Simulation summary

transition-state theory on optB88-vdW//r²SCAN+rVV10 run on bare (111) face of copper, tricarbonyl(trimethylenemethane)ruthenium adsorbed on a full inhibitor layer of butanoic acid (bound by nPrCOOH → C4H7O2* + ½ H2; 6.1 per nm²), 1.48 nm² surface unit cell (remark: not checked against measurements; with estimated vibrations) finished: log10 of the molecular desorption rate constant in s⁻¹ at 150 °C = 12.5
r²SCAN+rVV10 run on wurtzite-structure (B4) CoO(0001) with 5.7 bridging OH per nm², standing in for the native oxide of cobalt, Mo(C6H6)2 adsorbed, 1.40 nm² surface unit cell (remark: not checked against measurements; a structure isn't fully relaxed) finished: adsorption energy for molecular (undissociated) adsorption, negative if favorable = -0.82 eV
HSE06-D3(BJ)//r²SCAN+rVV10 run on a-Al₂O₃ (7.2 OH/nm²), reaction C5H7O2* + H2O → Hacac + OH* at a full inhibitor layer of acetylacetone (enol) (bound by Hacac + OH* → C5H7O2* + H2O; 3.6 per nm²), 1.11 nm² surface unit cell (remark: r2SCAN+rVV10 missed its lab check on layers' densities and losses; one patch of a glass that a learned potential made; the gaseous product is hardly bound there; the slab has a lower form) finished: ΔE_r for forming the adsorbed products from the non-interacting reactants = 0.52 eV
transition-state theory on rev-vdW-DF2//r²SCAN+rVV10 run on a-SiO₂ (4.1 OH/nm²), reaction O-[C3H9Si]* + Ni(dmap)2 → O-Ni(dmap)* + [C3H9Si]dmap (Ni(dmap)2 = bis(1-dimethylamino-2-propoxo)nickel) at a full inhibitor layer of (dimethylamino)trimethylsilane (bound by SiMe3(NMe2) + H* → SiC3H9* + C2H7N; 2.8 per nm²), less one molecule per cell,, lateral cell area 1.45 nm², under 10 Pa of gas (remark: not checked against measurements; one patch of a glass that a learned potential made; the slab has a lower form; with estimated vibrations) finished: lg(k/s⁻¹) for the reaction starting from the adsorbed state, 250 °C = -18.0
rev-vdW-DF2//r²SCAN+rVV10 run on hydroxylated monoclinic HfO2(-111), with 2.3 terminal OH and 2.3 bridging OH per nm², MoO2Cl2 adsorbed on a full inhibitor layer of (dimethylamino)trimethylsilane (bound by SiMe3(NMe2) + H* → SiC3H9* + C2H7N; 3.1 per nm²), 1.31 nm² cell (remark: not checked against measurements) finished: adsorption energy for molecular (undissociated) adsorption, negative if favorable = -0.28 eV
r²SCAN+rVV10 run on bare (110) face of tungsten, reaction W(CO)6 → W(CO)5* + CO* at a full inhibitor layer of butanethiol (bound by BuSH → C4H9S* + ½ H2; 6.1 per nm²), 1.48 nm² surface unit cell (remark: not checked against measurements; other bonds change too; the inhibitors move aside, over an unknown barrier; the top may be a constrained point on the way into the layer) finished: TS energy relative to separated reactants = 5.06 eV, shift of the transition-state energy by the inhibitor, inhibited less uninhibited surface, each at its best site = 10.50 eV
optB88-vdW//r²SCAN+rVV10 run on bare (0001) face of ruthenium, (cyclopentadienyl)tris(dimethylamido)hafnium adsorbed on a full inhibitor layer of benzenethiol (bound by PhSH → C6H5S* + ½ H2; 1.9 per nm²), 1.57 nm² surface unit cell (remark: not checked against measurements) finished: adsorption energy for molecular (undissociated) adsorption, negative if favorable = -1.03 eV
transition-state theory on r²SCAN+rVV10 run on bare Mo(110), reaction [O]* + Mo(CO)6 → [O]Mo(CO)5* + CO at a full inhibitor layer of acetic acid (bound by AcOH → C2H3O* + O* + ½ H2; 3.9 per nm²), 1.54 nm² cell, gas at 10 Pa (remark: not checked against measurements; from a constrained structure, not a true saddle; the top may be a constrained point on the way into the layer; with estimated vibrations) finished: Arrhenius E_a of the reaction from the adsorbed state at 250 °C = 0.84 eV, log10(A / s⁻¹) for the reaction from the adsorbed state at 250 °C = 9.0, lg(k/s⁻¹) for the reaction starting from the adsorbed state, 250 °C = 0.9, log10 of the back-reaction rate constant in s⁻¹ at 250 °C = 0.6, log10 of the fraction of impinging molecules that react at 250 °C = -11.1
r²SCAN+rVV10 run on TiN(111), with a full layer of O in the places of the next N, and H on one O in three, carrying the product of O-H* + Ru(EtCp)(NC4H4) → O-Ru(EtCp)* + pyrrole, H2 adsorbed, 0.93 nm² cell (remark: the precursor's own reaction is doubtful) finished: shortest H–O distance between the molecule and the surface (H in the molecule, O in the surface) = 2.49 Å, Bader net charge of the adsorbate = 0.00 e
optB88-vdW//r²SCAN+rVV10 run on bare CoSi2(111), ending in a Si-Co-Si trilayer, reaction HfCl4 → HfCl3* + Cl* at a full inhibitor layer of aniline (bound by aniline → C6H6N* + H*; 3.6 per nm²), less one molecule per cell,, 1.10 nm² cell (remark: not checked against measurements) finished: ΔE_r for forming the adsorbed products from the non-interacting reactants = -1.22 eV
HSE06-D3(BJ)//r²SCAN+rVV10 run on amorphous MoO3 with 4.1 OH per nm² (a model of molybdenum's native oxide), carrying the product of Ru(PhEt)(Et-chd) → Ru(PhEt)* + Et-chd, H2 adsorbed, 1.46 nm² surface unit cell (remark: not checked against measurements; a structure isn't fully relaxed; includes a rearrangement of the surface; its electronic state is in doubt; one patch of a glass that a learned potential made; the precursor's own reaction is doubtful) finished: adsorption energy for molecular (undissociated) adsorption, negative if favorable = -0.78 eV
r²SCAN+rVV10 run on Ru(0001) surface covered by disordered RuO₂ with 3.8 OH/nm² (Ru native-oxide model), reaction O-H* + hexyne → O-(hexyne·H)* (hexyne = 3-hexyne), 1.57 nm² surface unit cell (remark: this method missed its lab check on barriers; a structure isn't fully relaxed; its electronic state is in doubt; one patch of a glass that a learned potential made; other bonds change too; the path was followed in a higher electronic state) finished: largest step barrier relative to a minimum on the path = 1.64 eV
optB88-vdW//r²SCAN+rVV10 run on hydroxylated monoclinic ZrO2(-111), with 4.5 bridging OH per nm², carrying the product of O-H* + Ru(EtCp)(dmpd) → O-Ru(EtCp)* + Hdmpd, reaction Ru(EtCp)* + H2 → RuH(EtCp)* + H* (with that H on an atom that held the fragment), 1.33 nm² cell (remark: not checked against measurements; a barrierless path may exist; includes a rearrangement of the surface; the adsorbed and transition states count from slightly different forms of the surface; the reference surface relaxed to a lower form; the surface rearranged as it relaxed) finished: reaction barrier from the adsorbed state = 0.45 eV
transition-state theory on rev-vdW-DF2//r²SCAN+rVV10 run on Cu2O(100) with 5.6 bridging OH per nm² (a model of copper's native oxide), carrying the product of Mo(cht)(CO)3 → Mo(cht)(CO)2* + CO, reaction Mo(cht)(CO)2* + H2 → Mo(cht)(CO)2(H2) (which leaves the surface), lateral cell area 1.43 nm², under 10 Pa of gas (remark: not checked against measurements; the reference surface relaxed to a lower form) finished: Arrhenius E_a of the reaction from the adsorbed state at 250 °C = 0.80 eV, lg(k/s⁻¹) for the reaction starting from the adsorbed state, 250 °C = 3.8, log10 of the back-reaction rate constant in s⁻¹ at 250 °C = 8.5, Arrhenius activation energy for desorption of the gaseous product at 250 °C = 0.54 eV, common logarithm of k_des in s⁻¹ for the volatile product at 250 °C = 12.4, log10 of the fraction of impinging molecules that react at 250 °C = -8.8
rev-vdW-DF2//r²SCAN+rVV10 run on bare (001) face of TiSi₂ in the C54 structure (Strukturbericht notation), reaction Hf(MeCp)2Me(OMe) → Hf(MeCp)2Me* + OMe* (Hf(MeCp)2Me(OMe) = methoxo(methyl)bis(methylcyclopentadienyl)hafnium), 1.57 nm² surface unit cell (remark: r2SCAN+rVV10 missed its lab check on barriers; a lower, reacted state exists; the saddle may be that of another motion; the slab has a lower form) finished: reaction barrier from the adsorbed state = 0.23 eV
r²SCAN+rVV10 run on bare cubic-phase TaN(100) with a distortion, reaction Hf(NMe2)4 → Hf(NMe2)3* + NMe2* (Hf(NMe2)4 = tetrakis(dimethylamido)hafnium), 1.54 nm² surface unit cell (remark: a structure isn't fully relaxed; the ideal slab's distortion is peculiar to this cell) finished: Bader charge on the reacting Ta atom in the transition state = 1.72 e, Bader charge on the reacting Hf atom in the transition state = 2.21 e
transition-state theory on r²SCAN+rVV10 run on bare W-terminated WC(0001), reaction HfCl4 → HfCl3* + Cl* at a full inhibitor layer of aniline (bound by aniline → C6H6N* + ½ H2; 3.4 per nm²), less one molecule per cell,, lateral cell area 0.88 nm², under 10 Pa of gas (remark: not checked against measurements; from a constrained structure, not a true saddle; the layer has a lower form; with estimated vibrations) finished: log10 of the net rate per site in s⁻¹ at 150 °C, ignoring competing reactions = 4.2, log10 of the net rate per site in s⁻¹ at 250 °C, ignoring competing reactions = 4.1, log10 of the net rate per site in s⁻¹ at 350 °C, ignoring competing reactions = 4.0
transition-state theory on optB88-vdW//r²SCAN+rVV10 run on amorphous Si2N2O with 1.7 NH2, 3.4 OH and 3.4 NH per nm², reaction N-H* + Ru(EtCp)2 → N-Ru(EtCp)* + EtCpH (Ru(EtCp)2 = bis(ethylcyclopentadienyl)ruthenium) at a full inhibitor layer of (dimethylamino)trimethylsilane (bound by SiMe3(NMe2) + H* → SiC3H9* + C2H7N; 2.5 per nm²), 1.18 nm² cell, gas at 10 Pa (remark: not checked against measurements; a higher saddle may lie on the way; from a constrained structure, not a true saddle; its edge-sharing tetrahedra may be unusually reactive; one patch of a glass that a learned potential made; the slab has a lower form; with estimated vibrations) finished: log10 of the net rate per site in s⁻¹ at 150 °C, ignoring competing reactions = -32.4, log10 of the net rate per site in s⁻¹ at 250 °C, ignoring competing reactions = -26.5, log10 of the net rate per site in s⁻¹ at 350 °C, ignoring competing reactions = -22.5
transition-state theory on ωB97M-V//r²SCAN+rVV10 run on amorphous Si3N4 with 4.3 NH2 and 4.3 NH per nm², carrying the product of N-H* + Ru(EtCp)(NC4H4) → N-Ru(EtCp)* + pyrrole, reaction Ru(EtCp)* + H2 → RuH* + EtCpH, 1.16 nm² cell, gas at 10 Pa (remark: not checked against measurements; a lower path may exist; its edge-sharing tetrahedra may be unusually reactive; one patch of a glass that a learned potential made; the precursor's own reaction is doubtful; the product can fall back, so it assumes a further step that takes 1 s; the saddle covers only part of the step; the slab has a lower form; with estimated vibrations) finished: log10 of the net rate per site in s⁻¹ at 150 °C, ignoring competing reactions = -20.5, log10 of the net rate per site in s⁻¹ at 250 °C, ignoring competing reactions = -18.8, log10 of the net rate per site in s⁻¹ at 350 °C, ignoring competing reactions = -16.1, log10 of the net rate per site in s⁻¹ at 450 °C, ignoring competing reactions = -12.8